{"formula": "gaseous Hf(MeCp)Me(OMe)⁻", "case": "singlet, anion of: methoxo(methyl)(methylcyclopentadienyl)hafnium", "xc": "PBE0-D3(BJ)//ωB97X-D3(BJ)", "remark": "more diffuse functions might bind the anion more", "S–T gap E_triplet − E_singlet (without ZPVE) [eV]": 0.31}